DFT results

Crystal	Space group	Case	Method	Remark	Work function [eV]
Ta$_{8}$W	I4/mmm, no. 139	(100) facet, 19.6 Å film	mBEEF	-	3.8
InPbClI$_{2}$	-	tellurium-for-iodine substitution (Te$_{\mathrm{I}}$) in a sheet, 8.33% Te	DFT-PBEsol	-	4.7
SrInN	P4/nmm, no. 129	(100) facet, 9.6 Å film	rMS-RPBEl	-	2.8
Sc2NiGa	-	(110) film, about 9 Å thick (on the ordered crystal's own axes), with Cu for the outermost Ni	DFT-r2SCAN	-	3.8
HfTe4	P4/mcc	(110) surface, 9.2 Å film	DFT-PBEsol	-	4.7
Sc$_{4}$S	R-3m, no. 166	(10-11) facet, 5.8 Å film	DFT-r2SCAN	doubtful: the cells may differ in a second way, such as a distortion that only some of them made, so their differences needn't come from the stated change	3.4
BaPdSn$_{3}$	-	film with its surfaces parallel to the (100) planes, about 10 Å thick, with Au for the outermost Pd	DFT-PBEsol	-	3.7
La$_{2}$Pd$_{6}$B	R-3m, no. 166	(0001) facet, 15.4 Å film	DFT-HSE06	-	3.8
TiMoC	-	film with its surfaces parallel to the (110) planes, about 8 Å thick, with Hf for the outermost Ti	DFT-PBEsol	-	3.3
B2 YbIr	-	(110) facet, 6.9 Å film	DFT-HSE06	-	3.7
Ca2RuZn6	P-3m1	(0001) surface, 5.8 Å film	r2SCAN+SOC	-	3.8
La$_{3}$In$_{2}$Ga$_{2}$	C2/m, no. 12	(010) facet, 10.4 Å film	optB88-vdW	-	3.2
Mg$_{2}$Zn$_{2}$Al	-	film with its surfaces parallel to the (100) planes, about 13 Å thick (on the ordered crystal's own axes), with Pb for the outermost Mg	DFT-r2SCAN	-	4.0
SrRhBi	P21/m	(010) surface, 9.0 Å film	DFT-r2SCAN	-	3.9
Y$_{3}$Rh$_{2}$Au$_{3}$	-	film with its surfaces parallel to the (10-10) planes, about 12 Å thick (on the ordered crystal's own axes), with Ru for the outermost Rh	DFT-PBEsol	-	3.6
LaRhAsO	P4/nmm, no. 129	(100) facet, 8.2 Å film	DFT-r2SCAN	-	3.6
AuAl	P4/nmm, no. 129	(110) facet, 10.0 Å film	r2SCAN+SOC	-	4.6
HgBi$_{2}$	P-3m1, no. 164	(10-10) facet, 7.8 Å film	DFT-r2SCAN	-	4.2
CoCu$_{6}$	R-3m, no. 166	(10-11) facet, 10.8 Å film	DFT-r2SCAN	-	4.6
TaCu$_{2}$Al	P4mm, no. 99	(110) facet, 9.9 Å film	r2SCAN+SOC	-	4.4
RuIr$_{8}$	I4/mmm, no. 139	(110) facet, 5.7 Å film	DFT-r2SCAN	-	5.4
ZrNbCAs	P-3m1	(11-20) surface, 6.7 Å film	BEEF-vdW	doubtful: the differences between the cells may be largely numerical noise or rounding	4.2
NbNiSn	F-43m, no. 216	(110) facet, 8.4 Å film	DFT-r2SCAN	-	4.8
RuNiCuAl$_{2}$	I4mm, no. 107	(110) facet, 6.3 Å film	DFT-HSE06	doubtful	4.7
ScMoC$_{2}$	-	film with its surfaces parallel to the (11-20) planes, about 8 Å thick (on the ordered crystal's own axes)	TM	-	3.7
TaMoS$_{2}$Te$_{2}$	Pm, no. 6	nanosheet, 1 layer	DFT-HSE06	doubtful	5.0
ScAuAg	P4/nmm, no. 129	(100) facet, 5.3 Å film	DFT-r2SCAN	-	3.8
ZrAg4	Immm	(001) surface, 14.5 Å film	DFT-HSE06	-	3.4
BaNi$_{3}$	R-3m, no. 166	(11-20) facet, 12.2 Å film	BEEF-vdW	-	3.2
Y$_{5}$RuIr$_{4}$	P4/mmm, no. 123	(110) facet, 7.2 Å film	DFT-PBEsol	-	3.9
Sr6Pt2Au	P-31m	(11-20) surface, 11.1 Å film	r2SCAN+rVV10	-	2.7
Mg2RhNiSb2	Ibam	(010) surface, 6.2 Å film	DFT-r2SCAN	-	4.0